Calculations on a C atom (in C9H17N2Zr; bonded to 3 H and N; one of 4 alike) of reacted ZrCp(NMe2)3 (split into C9H17FN2Zr (with F from the slab, on F) and C2H6N (on Si)) on F–Si(100)(2×1) with one Si–F bond per dimer atom (coverage = 0.85/nm2) with r²SCAN+rVV10 (remark: other products may be lower) yield a shortest C–H bond length of 1.09 Å, a longest C-H bond distance of 1.10 Å, an interatomic distance between bonded C and N atoms of 1.44 Å and a vertical position with respect to the top non-H surface atom prior to adsorption of 3.0 Å. Calculations on a C atom (in C9H21O3Ti; bonded to 3 H and C; one of 6 alike) of the adsorbed product of the step O-H* + Ti(OiPr)4 → O-Ti(OiPr)3* + iPrOH on bixbyite (Ia-3) In₂O₃ with a hydroxylated (111) face carrying bridging OH at an areal density of 3.4 nm⁻² (coverage = 0.56/nm2) with HSE06 ΔSCF on r²SCAN+rVV10 geometries (remark: not checked against measurements; the product may have lower forms) yield a core-level C 1s binding-energy shift (relative to C bonded to 3 H and C in gaseous Ti(OiPr)4) of -0.75 eV. With RPBE//rev-vdW-DF2, we obtain for dissociation of adsorbed Al(CH₃)₂Cl into Al(CH₃)₂* and Cl* on Al-terminated ZrAl₃(110) (D0₂₃ structure) an E_a from the adsorbed reactant of 0.08 eV and an energy of the activated complex relative to the reactant in the gas phase of -0.51 eV. Calculations on an O vacancy near the interface of Al2SiO5 on GaN(0001) (3.0 Å into the amorphous Al2SiO5 from interface 1, the Ga face, (0001), of GaN against Al2SiO5, at a site bonded to 1 Al + 1 Si, Fermi level at the VBM of GaN, against O2 molecules) with DFT (r2SCAN) (remark: one site in one model; includes a wider rearrangement of the stack; not converged with the cell's size; a lower structure may be missing; not checked against measurements) yield an E^f (q = +2) of 2.37 eV. Calculations on gaseous Co(CO)2(NO)(OH2) (name: aquadicarbonyl(nitrosyl)cobalt) with binary-encounter-Bethe (BEB) theory on G0W0 levels//ωB97X-D3(BJ) (remark: not checked against measurements; spin-contaminated) yield a peak electron-impact TICS of 16.3 Å² and an electron energy at the peak of the ionisation cross section of 98 eV. With r²SCAN with a full core hole, we obtain for an O atom (neighbours Zn at 1.96 Å (which has 4 O), Zn at 2.08 Å (4 O), Zn at 2.08 Å (4 O), In at 2.09 Å (5 O)) in amorphous InZnO_x (In/Zn = 1/5) (defect-free melt-quenched model 6, after rearrangement to a lower-energy configuration, 1 eV broadening, energies calibrated against the measured peak of ZnO) (remark: not checked against measurements; a learned potential made the glass) an O K-edge absorption intensity at the top of peak 1 of 3 (as a cross section) of 0.78 Mb, an O K-edge XAS peak cross-section (peak 2 of 3) of 0.69 Mb and an O K-edge XANES peak cross-section (peak 3 of 3) of 1.02 Mb. With ωB97M-V//PBE0-D3(BJ), we obtain for the gas-phase reaction TiH(OMe)3 → Ti(OMe)3 + H (remark: not checked against measurements) a reaction free energy at 700 K and 1 bar of 152 kJ mol⁻¹. Calculations on the reactant complex of the gas-phase ligand exchange Al(C2H5)2(CH3) + Zn(C2H5)2 → Al(C2H5)3 + Zn(C2H5)(CH3) (singlet) with PW6B95-D3(BJ)//ωB97X-D3(BJ) (remark: not checked against measurements) yield a relative enthalpy at 298 K (vs. separated reactants) of -50.2 kJ mol⁻¹. With HSE06 on r²SCAN geometries, we obtain for an O atom (bonded to 3 In and 1 Ga at 1.92 to 2.49 Å) in amorphous In-Ga oxide (In:Ga = 3:1) (defect-free, quenched sample 8) (remark: such values missed their lab check; a learned potential made the glass) a ¹⁷O QCC (C_Q) of 2.89 MHz. Calculations on the reaction YBr* + 2 F* → Y vacancy + YF2Br(g) at a top Y atom (originally bonded to 8 F) on YF₃(010) (surface area of 1.66 nm² per cell) with rev-vdW-DF2//r²SCAN+rVV10 (remark: not checked against measurements) yield an energy change on desorption of the etch product of 5.48 eV. With DFT (r2SCAN), we obtain for InSb (F-43m) with Sn on 3.12% of the In sites (4.5×10²⁰ cm⁻³) (periodic array of neutral dopants, at the undoped r2SCAN+rVV10 lattice, site symmetry -43m) (remark: not checked against measurements) an avg. NN bond length at the Sn atom of 2.853 Å, a deviation of the tin position from the ideal site of 0.00 Å and an average nearest-neighbor distance of the replaced atom in the undoped crystal of 2.824 Å. Calculations on the aqueous cleavage of the Si-O bond of SiF-O at a corner of the cube Si8O12, whose other corners bear H (a cluster model of SiO2) by F⁻ (3 additional explicit water molecules, 1 M etchant, associative mechanism) with ωB97M-V/SMD//B3LYP-D4 (remark: this method missed its lab check) yield a relative Gibbs energy of the pre-reactive complex (25 °C, separated reactants as zero) of 36.8 kJ mol⁻¹, an activation free energy from the separated reactants to the first transition state (Si–F bond formation) at 25 °C of 39.2 kJ mol⁻¹, a Gibbs energy of the addition intermediate at 25 °C measured from the isolated reactants of 17.1 kJ mol⁻¹, a ΔG of TS2 vs. separated reactants (Si–O cleavage, 25 °C) of 66.0 kJ mol⁻¹ and a relative Gibbs energy of the post-reaction complex (25 °C, separated reactants as zero) of 2.9 kJ mol⁻¹. Calculations on an ordered monolayer of the thiol C6HF5S (R-SH → RS* + ½ H2, R = pentafluorophenyl) on unmodified RuAl (110) surface (packing density 3.99 molecules/nm², 2 per supercell) with r²SCAN+rVV10 on rev-vdW-DF2 geometries (remark: not checked against measurements; r2SCAN+rVV10's magnetism here may be an artefact) yield a substrate workfunction (WF) before SAM deposition of 4.82 eV. Calculations on gaseous PdOCl (name: chlorooxopalladium) with G0W0@ωB97X-D3(BJ)//ωB97X-D3(BJ) (remark: not checked against measurements) yield an ionization energy of occupied level 13, counted from the highest, degenerate levels grouped of 24.0 eV, an ionization energy of occupied level 14, counted from the highest, degenerate levels grouped of 28.2 eV and an ionization energy of occupied level 15, counted from the highest, degenerate levels grouped of 31.5 eV. With PBEsol on HSE06 geometries, we obtain for Al on Mg's site next to B on Mg's site in MgO (Fm-3m) (charge +1, spin 1/2, about Cs symmetry, nucleus: B with 3 O at 1.53 Å and 3 Mg at 2.53 Å, part of the defect and with the most spin) an isotropic ¹¹B hyperfine coupling constant of 555 MHz, a b(¹¹B) (A∥ = a + 2b) of 30.3 MHz, a ¹¹B quadrupolar coupling constant C_Q of -0.73 MHz and a spin density integrated over the atom's Voronoi cell of 0.543 electrons. With LC-ωPBE-D3(BJ)/SMD//B3LYP-D4, we obtain for the cleavage of the Zr–O bond by aqueous H₂PO₄⁻ in the Zr(OH)₃-OZr(OH)₃ cluster model of ZrO₂ (pathway other than the lowest located, new ligand first coordinates at the metal center, 3 additional waters treated explicitly, 1 molar etchant) (remark: this method missed its lab check; the metal has fewer neighbors than in many solids, so may react far more easily than its film; the metal may hold too few waters; ωB97M-V's barriers on metals are below measured ones; forms with a further bridge, which can be much lower, were left out) a Gibbs free energy barrier at 25 °C (largest rise from the reactants or any preceding minimum) of 48.3 kJ mol⁻¹. Calculations on Mn interstitial migration in cubic BAs (path: the lowest for long-range travel, charge 0) with hybrid DFT (HSE06) (remark: not checked against measurements) yield a lowest principal value of the elastic dipole difference, saddle point minus orientation-averaged ground state (positive = expansive) of -3.5 eV, an intermediate principal component of the activation elastic dipole, saddle point minus orientation-averaged ground state (positive if it expands the crystal) of 2.9 eV and a largest principal value of the saddle-point elastic dipole tensor relative to the orientationally averaged ground-state dipole tensor (positive for lattice expansion) of 14.0 eV. With r²SCAN on HSE06 geometries, we obtain for the C–Sn complex (CO–SnGa) in monoclinic Ga₂O₃ (charge 0, spin 1/2, on the Ga site with 6 O at a mean 2.00 Å and the O site with 3 Ga at a mean 1.87 Å, about Cs symmetry, nucleus: Sn with 1 C at 2.01 Å and 5 O at 2.05 to 2.18 Å, part of the defect, 2.01 Å from the atom with the most spin) (remark: this charge is never the stable one) a spin density integrated over the atom's Voronoi cell of 0.006 electrons. Calculations on rocksalt MgO with 4 Mg replaced by Be in a supercell of 16 formula units (one quasi-random cell, (001) film clamped to the lattice of NbN, space group P1, pseudocubic axes a ≤ b) with DFT (PBEsol) (remark: the same calculation in r2SCAN+rVV10 missed its lab check; the rock-salt cell is far from its ideal form; the film keeps a shear from its dopants' order; r2SCAN+rVV10 missed a lab check of how strain shifts anatase's soft mode) yield a frequency of the a-polarised soft phonon of 190 1/cm, a soft-mode wavenumber along b of 140 1/cm, a polar soft-mode frequency ω_SM along c of 360 1/cm, a b-axis soft-mode contribution normalized to the b-axis ionic dielectric constant of 0.35 and a soft-mode fraction of the ionic dielectric constant along c of 0.06. With HSE06 on r²SCAN+rVV10 geometries, we obtain for a free-standing HfO₂ slab (parent phase: tetragonal P42/nmc, orientation: (001), cation layers: 6) (Miller indices refer to a 3.6 × 3.6 × 5.2 Å cell, 1 O per 25 Å² cell on each surface replaced by 2 F each) (remark: not checked against measurements; the film left that phase as it relaxed, and what it became depends on the search) an area-normalized excess energy ΔE/2A (average of both faces, relative to the crystal and free HF and H₂O at 0 K) of -0.490 J/m² and a relative energy ΔE with the bulk m-phase (P21/c) and isolated HF and H₂O at 0 K as reference states of 25.2 meV per cation. With r²SCAN+rVV10, we obtain for the etch step *OH + *OH → *O + H2O(g) (H2O forming from OH and a neighbouring OH; once the site has reacted with 2 HBr) on bare hexagonal La₂O₃(0001) (simulation cell of 1.20 nm²) (remark: not checked against measurements; the initial surface may have a lower form) an energy barrier of 1.12 eV. Calculations on Ca/Hf co-substituted wurtzite GaN with cation-site fractions of 16.7% Ca and 16.7% Hf ((0001) film, +2% biaxial strain, one Ga₃₂Ca₈Hf₈N₄₈ SQS, lowest-barrier unconstrained switching path found, 48 f.u.) with DFT (PBEsol) (remark: not checked against measurements) yield a polarization switching barrier of 57.2 meV per formula unit. With harmonic transition-state theory on optB88-vdW//rev-vdW-DF2, we obtain for the surface reaction SiBr₃I_ads → SiBr₃_ads + I_ads on C54-type TiSi₂(131) terminated by both Si and Ti atoms (axis convention a < b < c) (remark: the same calculation in rev-vdW-DF2 missed its lab check on barriers; an adsorbate has partly split; it probably has a faster way to split; no saddle, as the path falls straight to the products) a log10(k_1/s⁻¹), forward step, T = 200 °C of 13.0, a log10(k_1/s⁻¹), forward step, T = 300 °C of 13.0 and a log10(k_1/s⁻¹), forward step, T = 400 °C of 12.9. With DFT (PBEsol), we obtain for ZnInGaO4 (R3m) (ordered model, (1 Zn + 3 In)-coordinated O site) an on-site IFC of O (softest axis) of 9.3 eV/Å², an O self-force constant in the principal direction of intermediate stiffness of 9.3 eV/Å² and an on-site IFC of O (stiffest axis) of 15.6 eV/Å². With HSE06 on r²SCAN geometries, we obtain for an In atom (bonded to 5 O at 2.05 to 2.24 Å) in a-In–Ga–Zn–O with cation ratio In:Ga:Zn = 2:3:1 (quenched structure 4, no defects) (remark: such values missed their lab check, which had only other elements; a learned potential made the glass) a C_Q(¹¹⁵In) of 141 MHz. With r²SCAN with half a core hole, we obtain for an O atom (of a hydroxyl; neighbours Ga at 1.98 Å (which has 5 O), Ga at 2.10 Å (5 O), In at 2.14 Å (6 O); H at 1.005 Å; 1.01 Å from the defect) at interstitial H (charge +1; as a hydroxyl; nearest metals Ga at 2.5 Å, Ga at 2.6 Å, In at 2.7 Å, In at 2.8 Å and In at 2.9 Å) in amorphous InGaO_x (In/Ga = 2/1) (remark: such values missed their lab check; a learned potential made the glass) an oxygen K-edge absorption threshold shift ΔE relative to the same atom in the absence of the defect of 1.74 eV and a centre-of-gravity shift of the O K-edge absorption spectrum with respect to the same atom in the defect-free cell of 1.56 eV. With r²SCAN on r²SCAN+rVV10 geometries, we obtain for a free-standing (011) film of 8 cation layers cut from polar orthorhombic (Pca21) Hf0.5Zr0.5O2 (polar axis c, Hf and Zr in alternate planes, 1×2 cell, with 3 × (OH⁻ added on the positive face and H⁺ added on the negative face) per 75 Å² cell) (remark: not checked against measurements; it may have no barrier to the lower form; sensitive to the arrangement of H; only metastable) a vacuum level offset ΔE_vac (positive polar face minus negative polar face) of -0.18 eV. Calculations on an In atom (bonded to 5 O; to 6 O without the defect; 2.39 Å from the defect) at an O vacancy (charge +2; the missing O was bonded to 1 In and 2 Ga; nearest metals Ga at 1.8 Å, In at 2.4 Å, Ga at 2.7 Å, Ga at 3.2 Å and In at 3.6 Å) in a-In–Ga–Zn–O with cation ratio In:Ga:Zn = 1:1:2 with HSE06 on r²SCAN geometries (remark: such values missed their lab check, which had only other elements; a learned potential made the glass) yield a C_Q(¹¹⁵In) of -216 MHz. With r²SCAN molecular dynamics, we obtain for a recoil event initiated on the nitrogen sublattice of Si₂N₂O (sinoite structure with c < b < a, coordination 3 Si, 200-atom supercell at 0 K, recoil ≈3° away from [010], 26° from the nearest bond vector, path missing the N atom 2.8 Å ahead by 0.6 Å, one trajectory with a 27.1 eV recoil) a PKA kinetic energy at t = 26.37 fs of 4.01 eV, a PKA kinetic energy at t = 39.17 fs of 0.91 eV, a PKA kinetic energy at t = 59.35 fs of 0.71 eV, a PKA kinetic energy at t = 87.25 fs of 0.33 eV, a PKA kinetic energy at t = 131.74 fs of 0.20 eV and a PKA kinetic energy at t = 195.11 fs of 0.60 eV. With CCSD(T)//ωB97X-D3(BJ), we obtain for the bimolecular gas-phase insertion step SiF₂ + Nb(CH₃)₃Cl₂ → Nb(SiClF₂)(CH₃)₃Cl (remark: the same calculation in ωB97M-V missed its lab check on transition metals' reaction enthalpies) a 298 K reaction enthalpy of -90.8 kJ mol⁻¹. Calculations on N_O defect near the interface between amorphous SiO₂ and the amorphous InGaZnO₄ beneath it (6.5 Å into the amorphous InGaZnO4 from interface 1, at a site bonded to 1 Ga + 1 In + 1 Zn, Fermi level at the VBM of amorphous InGaZnO4, against N2 molecules and O2 molecules) with HISS (remark: one site in one model; includes a wider rearrangement of the stack; its depth differs with its charge; not checked against measurements) yield an E^f (q = +1) of 2.38 eV. With HSE06 ΔSCF on r²SCAN+rVV10 geometries, we obtain for a Xe atom (no bond to the surface) of reacted XeF2 (split into Xe (with no bond to the surface), F (on Ge and Si) and F (on Si)) on (100)-oriented Si₀.₅Ge₀.₅ in the 2×1 dimer reconstruction with one chemisorbed Cl at every dimer atom (coverage = 0.82/nm2) (remark: not checked against measurements; one random arrangement of the alloy; other products may be lower) a Xe 3d5/2 CLS relative to Xe coordinated to 2 F in an isolated XeF₂ molecule of -4.46 eV.